Hf₃S₄Se₂ in Cm, monoclinic was studied in rVV10, where its hole mass (harmonic mean over directions) equals 0.328 m_e, its shear modulus (Hill average) equals 24.30 GPa, its Young's modulus (Hill average) equals 60.03 GPa and its Poisson's ratio (Hill average) equals 0.235. ordered Sn₀.₅Si₀.₅O₂ in P2/c, monoclinic was studied in WC (remark: doubtful), where its hole mass (harmonic mean over directions) equals 1.983 m_e.